Within RPBE on r2SCAN geometries, one impact of a neutral 25 eV Ar atom on (0001) face of α-quartz SiO$_2$ bearing 9.7 geminal Si–OH per nm², after 5.6 HCl per nm² were added (incident along the normal, on a line that passes 1.41 Å from Cl 2.6 Å above the top and 1.92 Å from H 2.7 Å above the top, slab at 0 K) (remark: not checked against measurements; a longer run might end differently; one trajectory, not a mean; too near zero to tell its sign) is found to have an energy of the relaxed post-impact slab and all outgoing species at rest, relative to the initial slab plus the isolated projectile of -0.11 eV.

One impact of a neutral 50 eV Kr atom on fluorinated (-111) surface of monoclinic HfO$_2$ with 18.3 fluorine atoms per square nanometer (normal incidence, impact parameter 1.14 Å to F (1.0 Å above the top) and 1.30 Å to Hf (0.5 Å below the top), slab at 0 K) was studied in r2SCAN+rVV10 on r2SCAN geometries (remark: not checked against measurements; a longer run might end differently; one trajectory, not a mean; too near zero to tell its sign), where its energy of the relaxed post-impact slab and all outgoing species at rest, relative to the initial slab plus the isolated projectile equals 0.41 eV.